Simulation summary

Ba3Sn2SbO9 (P-3m1) by r2SCAN, for the best-conducting or the mean polarisation -> interband onset energy (interband ε₂ = 1, best-conducting or average polarisation) 5.14 eV, lowest plasmon energy (best-conducting or mean polarization) 1.53 eV